Calculated properties

GeSiO4 in Cmmm
functional: HSE06+BSE
refractive index n at 589 nm with electron-hole interaction: 1.929

LiHfIrSi in F-43m
functional: HSE06+BSE
refractive index n at 589 nm with electron-hole interaction: 4.300

zinc blende ZnS in F-43m, -3% biaxial (111) strain at constant perpendicular cell length
functional: HSE06+BSE
refractive index n at 589 nm with electron-hole interaction: 2.581
experimental value: unstrained ZnS (cubic, F-43m): refractive index 2.35 (at 633 nm, bulk)

Cs2SrMgBr6 in Fm-3m
functional: G0W0+BSE
refractive index n at 589 nm with electron-hole interaction: 1.772

CsRb2MgBr5 in Immm
functional: HSE06+BSE
refractive index n at 589 nm with electron-hole interaction: 1.852

AlBN2 in P3m1, -0.5% (0001) biaxial strain
functional: HSE06+BSE
refractive index n at 589 nm with electron-hole interaction: 2.267

AlGa7N8 in P3m1
functional: G0W0+BSE
refractive index n at 589 nm with electron-hole interaction: 2.335

LuAlO3 (LuAP) in R3c
functional: HSE06+BSE
refractive index n at 589 nm with electron-hole interaction: 2.053
experimental value: LuAlO3 (Pnma): refractive index 1.94 (298 K, Ce-activated)

ScAlN2 in Cm, on the lattice of ScGaN2
functional: HSE06+BSE
refractive index n at 589 nm with electron-hole interaction: 2.452

Ba2LuPO6 in Fm-3m, on the lattice of Ba2LuSbO6
functional: HSE06+BSE
refractive index n at 589 nm with electron-hole interaction: 2.099

SrPdH6 in R-3m
functional: HSE06+BSE
refractive index n at 589 nm with electron-hole interaction: 2.666

MgLu2SiO6 in I4/m
functional: HSE06+BSE
refractive index n at 589 nm with electron-hole interaction: 2.087

BiGaTeO6 in P312
functional: HSE06+BSE
refractive index n at 589 nm with electron-hole interaction: 2.288

LaLu3O6 in R3
functional: HSE06+BSE
refractive index n at 589 nm with electron-hole interaction: 2.092

pyrochlore lutetium titanate in Fd-3m, +0.5% (001) biaxial strain
functional: HSE06+BSE
refractive index n at 589 nm with electron-hole interaction: 2.432

cubic aluminum arsenide, +0.75% (001) biaxial strain
functional: HSE06+BSE
refractive index n at 589 nm with electron-hole interaction: 3.431
experimental value: unstrained AlAs (zincblende, F-43m): refractive index 3 (at 900 nm, approximate)

MgInBr2Cl in P4/mmm, uniaxial [110] strain of +1%
functional: HSE06+BSE
refractive index n at 589 nm with electron-hole interaction: 2.425

titanite-type CaSi2O5
functional: HSE06+BSE
refractive index n at 589 nm with electron-hole interaction: 1.765

ordered SrI0.5Br1.5 in P-4m2
functional: HSE06+BSE
refractive index n at 589 nm with electron-hole interaction: 2.054

AlB3N4 in P-43m, +3% uniaxial strain along [111]
functional: HSE06+BSE
refractive index n at 589 nm with electron-hole interaction: 2.158

Na2Li2SSe in P4mm
functional: HSE06+BSE
refractive index n at 589 nm with electron-hole interaction: 2.353

YAlN2 in P3m1
functional: HSE06+BSE
refractive index n at 589 nm with electron-hole interaction: 2.580

RbY2TlS4 in P-6m2
functional: HSE06+BSE
refractive index n at 589 nm with electron-hole interaction: 2.645

K2In2SiGe3O12 in P1
functional: HSE06+BSE
refractive index n at 589 nm with electron-hole interaction: 1.877